First-principles data

compound  space group  system  theory  remark  result
otherwise hydrogen-covered 4H-SiC(0001)  -  reaction H(g) + Cl* → HCl(g) (abstraction by a radical) at a surface Si atom, neighbouring Si atom carrying H, lateral cell area 0.98 nm²  r²SCAN+rVV10  -  qB(reacting Si, TS) 2.54 e; qB(reacting Cl, TS) -0.51 e; qB(reacting H, TS) 0.10 e
molybdenum phosphide (MoP)  P-6m2, hexagonal  Hf diffusing by the vacancy mechanism, Mo-substitutional, in a pair with V_Mo, rich limits at Δμi = 0 or zero vacancy formation energy, whichever is reached first, without other compounds  PBEsol on r²SCAN geometries  the same calculation in r2SCAN missed its lab check; a structure wasn't relaxed in its final electronic state; a saddle isn't fully relaxed; diffusion in real samples may be far faster  activation energy of diffusion with equilibrium vacancies, Mo-rich 6.53 eV; activation energy of diffusion with equilibrium vacancies, P-rich 5.01 eV
rhodium aluminide (RhAl)  Pm-3m, cubic  tensile axis ∥ [100], all other σij = 0  DFT (PBEsol)  -  true stress at 15% elongation 16.6 GPa; true stress at 17.5% elongation 19.2 GPa; true stress at 20% elongation 21.4 GPa; true stress at 22.5% elongation 23.2 GPa; true stress at 25% elongation 25.2 GPa
α-aluminum oxide  -  complex formed by substitutional Cl on the O site and substitutional Cl on the O site, charge +1, spin 1/2, about C1 symmetry, nucleus: O with 4 Al at 1.80 to 2.01 Å, 1.8 Å from the atom with the most spin  HSE06 hybrid DFT  this charge is never the stable one  ¹⁷O A_iso -58.3 MHz; ¹⁷O anisotropic HFCC A_aniso (A∥ = A_iso + 2A_aniso) -5.31 MHz; site spin magnetisation (Voronoi-cell integration) 0.038 electrons; s-orbital spin population in the atom's PAW sphere 0.006 electrons; PAW-sphere p spin population of the atom 0.021 electrons
gaseous CFI2  -  name: fluorodiiodomethyl radical  binary-encounter-Bethe (BEB) theory on G0W0 levels//ωB97X-D3(BJ)  not checked against measurements  peak position of the electron-impact ionization cross section 63 eV
Si_3≡Si• + OH near the HfSiO4/Si(001) interface  -  distance from interface 1 0.7 Å, within Si, upper (001) face adjoining HfSiO4  r2SCAN meta-GGA  one site in one model; the site was built around H, so may be tight; a lower structure may be missing; its depth differs with its charge; not checked against measurements  dissociation energy into the defect plus a free OH radical (positive if bound), charge 0 conserved 4.58 eV; binding energy relative to the gas-phase OH radical (positive when bound), Fermi energy at the VBM of Si 4.58 eV; passivation energy relative to a free OH radical (positive for binding), mid-gap Fermi level in Si 4.58 eV; ΔEb (positive if bound) vs. free •OH, EF = Ec of Si 4.49 eV
diffusion of the pair of substitutional Pd and a vacancy on Al sites in bulk L12 Al3Sc  -  -  DFT (PBEsol)  not checked against measurements  migration energy 1.43 eV
amorphous GaZnO_x (Ga/Zn = 1/5)  -  Ga atom (with a share of the trapped electrons; neighbours O at 1.85, 1.86 and 1.95 Å; nearest metal Zn at 2.45 Å; 1.65 Å from the defect) at an O vacancy (charge 0; the missing O was bonded to 1 Ga and 2 Zn; nearest metals Zn at 1.6 Å, Zn at 1.6 Å, Ga at 1.6 Å, Zn at 3.2 Å and Zn at 3.4 Å)  HSE06 on r²SCAN geometries  such values missed their lab check; a learned potential made the glass  ⁷¹Ga quadrupolar coupling constant C_Q 18.6 MHz; asymmetry parameter of the nuclear quadrupole interaction 0.63
amorphous In-Ga-Zn-O (In:Ga:Zn = 2:1:3)  -  Zn atom (bonded to 3 O; to 4 O without the defect; 2.57 Å from the defect) at interstitial H (charge -1; as a hydroxyl; nearest metals Zn at 2.3 Å, Zn at 2.3 Å, Zn at 2.5 Å, Zn at 2.6 Å and Zn at 2.8 Å)  HSE06 on r²SCAN geometries  such values missed their lab check; a learned potential made the glass; metals trap two of the electrons, and in HSE06 such forms are almost never as stable as charge +1; includes a lasting rearrangement of the glass  ⁶⁷Zn quadrupole coupling constant (C_Q) 15.4 MHz
aqueous cleavage of the Si-O bond of Si(OH)2-O in the ring Si(OH)2O(SiH2O)3 (a cluster model of SiO2) by F⁻ with NH4⁺  -  associative mechanism, 3 additional explicit waters, preformed etchant complex at 1 mol/L  ωB97M-V/C-PCM//B3LYP-D4  this method missed its lab check  Gibbs free energy of activation ΔG‡ at 25 °C for the greatest climb from the reactants or any previously reached minimum 61.2 kJ/mol; lg(k/s⁻¹) per bond from Eyring theory at 25 °C and c(preassociated etchant) = 1 mol/L 2.1
silicon (Si)  -  complex formed by a substitutional Au dopant and a substitutional Se dopant, charge +2, spin 1/2, about Cs symmetry, nucleus: Si with 3 Si at 2.32 to 2.35 Å and 1 Au at 2.41 Å, with the most spin  HSE06 hybrid DFT  the isotropic part lacks core polarization  ²⁹Si A-tensor principal component of least magnitude -37.4 MHz; ²⁹Si principal hyperfine coupling constant (intermediate in magnitude) -38.4 MHz; ²⁹Si HF tensor principal value Aii (largest in magnitude) -131 MHz
cyclo[C(O)CCHCHCHCH]* → cyclo[C(O)CCCHCHCH]* + H* on Ir(100)  -  -  RPBE//rev-vdW-DF2  not checked against measurements  reaction energy E_rxn, non-interacting separate adsorbates -0.15 eV
bixbyite indium(III) oxide  Ia-3, cubic  substitutional N on the O site, net spin moment: 1 μB for charge 0, 0 μB for charge -1  HSE06 hybrid DFT  such barriers missed their lab check, and real ones can be far lower  classical barrier to electron trapping by the defect in charge state 0, from configuration-coordinate curves 0.04 eV; electron capture barrier from Marcus theory (initial charge state 0) 0.03 eV
dissociation of adsorbed HCOOH into adsorbed HCOO and H on CO-precovered Rh(211) (9.4 CO per nm²)  -  cell cross-section 1.07 nm^2  harmonic transition-state theory on optB88-vdW//rev-vdW-DF2  the same calculation in rev-vdW-DF2 missed its lab check on clean surfaces' barriers  log10 kf(200 °C) in s⁻¹ 1.3; log10 kf(300 °C) in s⁻¹ 3.1; log10 kf(400 °C) in s⁻¹ 4.4; log10 kb (s⁻¹ per site, unit coverages) at 300 °C 5.9; log₁₀ of the reaction probability per gas-surface collision at 300 °C, without blocking by the layer -7.2
Ge_Ti substitutional defect in amorphous Ti38B25N37  -  mean across local environments, one per site  PBEsol on r²SCAN geometries  not checked against measurements; a learned potential made the glass; other atoms move most in some hops; some hops don't start from their lowest state; sites were chosen for an easy hop of the host's atom  barrier to jump into a neighbouring Ti vacancy 0.48 eV; activation energy of the vacancy hop relative to that of Ti itself (difference in barriers minus vacancy binding) -0.79 eV
O vacancy holding one H in amorphous Ga-Sn oxide (Ga:Sn = 1:1)  -  charge state -1, H bonded to Ga (1.52 Å), closest O 2.46 Å away from H  r2SCAN meta-GGA  a learned potential made the glass; this method's wavenumbers just missed their lab check  highest harmonic vibrational frequency of H 2085 cm^-1; net Bader charge of H -0.41 e
β-Si3N4(0001) with 6.0 NH2 and 6.0 NH per nm²  -  band of the C-C stretch of CH bonded to two C (mixed with the Si-C stretch of C bonded to two C and Si; bend of CH bonded to two C; the 3rd highest in wavenumber of 3 such; one mode per cell) at the reacting site after the step N-H* + SiPh(OMe)3 → N-SiPh(OMe)2* + MeOH, 1.5 nm² cell  DFT (PBEsol)  such values missed their lab check in r2SCAN+rVV10; the product may have lower forms  harmonic vibrational frequency 1109 cm^-1
the reaction MoF5* → MoF4* + F* on Mo(110) precovered with 7.1 CH3 per nm²  -  1.12 nm² cell  harmonic transition-state theory on rev-vdW-DF2  this method missed its lab check on clean surfaces' barriers; the barrier may be too high, as the path starts above the reactants' lowest state; may be too fast, as any rise to the separated fragments isn't counted  log₁₀ of the reaction probability per gas-surface collision at 300 °C, without blocking by the layer 0.0
beta-gallium(III) oxide  C2/m, monoclinic  complex formed by substitutional F on the O site and substitutional In on the Ga site, charge +1, Ga position with CN 6 and d(Ga–O) = 1.94–2.07 Å, plus O position with CN 3 and d(O–Ga) = 1.84–1.94 Å  r2SCAN meta-GGA  -  net Bader charge of one oxygen atom located 2.2 Å from the centre of the defect -1.30 e; average partial charge from Bader analysis of 2 oxygen atoms 2.4 Å away from the defect center -1.29 e; net Bader charge of one oxygen atom located 2.5 Å from the centre of the defect -1.28 e; net Bader charge of one gallium atom located 2.5 Å from the centre of the defect 2.00 e; net Bader charge of one gallium atom located 2.7 Å from the centre of the defect 1.94 e; net Bader charge of one oxygen atom located 2.9 Å from the centre of the defect -1.29 e
low-density amorphous InGaZnO4 (mass density 4.75 g/cm³) containing an H_i defect  -  Fermi energy at EC, chemical potential set by ½H2  DD-PBE0  a learned potential made the glass; the activation energy is too high, to judge by measurements  spread (σ) between samples of the lowest formation energy plus long-range migration barrier, charge +1 0.16 eV
gas-phase dissociation Htriaz → CH3CHNNNHCH(CH3)2 + CH3  -  parent molecule: 1,3-diisopropyltriazene  CCSD(T)//ωB97X-D3(BJ)  not checked against measurements  bond dissociation energy (BDE) at 0 K 3.03 eV
hydrogen-passivated (2×1) reconstruction of the germanium (001) surface, outside the reaction site  -  reaction SiH3Cl(g) → SiH3* + Cl* (dissociative adsorption; SiH3 goes to the Ge atom and Cl to the Sn atom) at neighbouring atoms of two dimers in one row (bare Ge and bare Sn), periodic surface cell, 2.56 nm²  r²SCAN+rVV10  -  change in activation energy on including ZPE, with the adsorbed state as the initial state -0.03 eV; zero-point energy correction to the transition-state energy relative to the separated reactants 0.00 eV; zero-point vibrational energy (ZPVE) correction to the adsorption energy of the reactant before it reacts 0.03 eV; change in the product's energy relative to the separated reactants on including ZPE 0.01 eV
Ir(111)/wz-Ga0.67Sc0.33N(0001)/Ir(111) heterostructure under short-circuit conditions  -  monodomain ferroelectric 8 cation layers thick, fcc Ir strained to be commensurate with it, less abundant cation ordered into zigzag chains, sharp interfaces  HSE06 band edges on the r²SCAN+rVV10 line-up  this method missed its lab check  electron Schottky barrier height with polarization pointing away from the interface 2.11 eV; Φn (P pointing toward the interface) 2.61 eV; hole Schottky barrier height with polarization pointing away from the interface 2.22 eV; p-type Schottky barrier with polarisation pointing towards the interface 1.72 eV
anatase-phase TiO2 in which 2 Ga and 1 W replace Ti atoms in a cell of 16 formula units  -  minimum-energy configuration among those examined, at zero applied stress  HSE06 on r²SCAN+rVV10 geometries  the same calculation in r2SCAN+rVV10 missed its lab check; these methods wrongly put other TiO2 phases below rutile  energy relative to rutile -52.8 meV per formula unit